DFT results

am-SiO2 with a surface OH concentration of 4.1 per nm², N atom (in a molecule with no bond to the surface; bonded to H and 2 Si; accepting an H bond from O, donating an H bond to O) of intact adsorbed SiMe3(NHSiMe3), 0.69 nm⁻² coverage; PBEsol ΔSCF on r2SCAN+rVV10 geometries (remark: not checked against measurements; one small patch, and a learned potential made the glass; the surface is metastable, as it has a lower form); core-level N 1s binding-energy shift (relative to N bonded to H and 2 Si in gaseous SiMe3(NHSiMe3)): 0.11 eV